Calculated properties

| compound | space group | system | theory | result |
|---|---|---|---|---|
| HfTi4NbN6 | Pm | Sn substituting for Ti (site 4 of 4), 1 in 8 | r2SCAN+SOC | N(E) within ~0.4 eV of EF 0.391 states/eV per atom |
| orthorhombic Ba2MgAu4Ge3 | C222 | As substitutional on Ge (As_{Ge}) (5-fold site), 1 in 9 | optB88-vdW | N(E) within ~0.4 eV of EF 0.411 states/eV per atom |
| hcp cobalt | P6_3/mmc | substitutional Ta (Ta_{Co}), 1 in 36 | DFT-r2SCAN | N(E) within ~0.4 eV of EF 0.824 states/eV per atom; degree of spin polarisation around EF -65.99 %; total spin magnetic moment of the cell 57.19 μ_B; highest spin magnetic moment among all atomic sites 1.798 μ_B |
| Ti5Zn2Ga5 | C2/m | Ta substituting for Ti (next to 6 Ga, 2 Ti and 4 Zn), 10% Ta | DFT-PBEsol | N(E) within ~0.4 eV of EF 0.591 states/eV per atom |